Calculations on Ag₂AlCu (P2/m) with PBEsol+D3 (remark: doubtful: it includes the strain energy of another functional's geometry) yield a ΔE relative to the Cm ordered structure (100% unlike pairs) of 13.15 meV atom⁻¹.